Task: estimate the r²SCAN result for Gd on the Y site in YAl$_{3}$N$_{4}$ (Cm) (ordered alloy).
Answer: Bader charge of the Gd atom (defect charge 0) 1.82 e

Task: estimate the r²SCAN result for Gd on the Al site in ordered Ga$_{0.875}$Al$_{0.125}$As (F-43m) (ordered alloy).
Answer: Bader charge of the Gd atom (defect charge 0) 1.66 e